[SbCl₃(H₂O)]⁰(aq), seesaw, singlet
functional: B3LYP-D4/C-PCM with 12 explicit outer waters
average antimony–chlorine bond length: 2.469 angstrom
d_avg(Sb–OH₂): 2.416 angstrom
number of H-bonds donated by the solute to the outer waters: 2
number of hydrogen bonds donated to the solute by outer-shell water molecules: 2

aqueous [SbCl6]⁻, octahedral, singlet
functional: B3LYP-D4/C-PCM with 12 explicit outer waters
average antimony–chlorine bond length: 2.427 angstrom
number of H-bonds donated by the solute to the outer waters: 0.00
number of hydrogen bonds donated to the solute by outer-shell water molecules: 4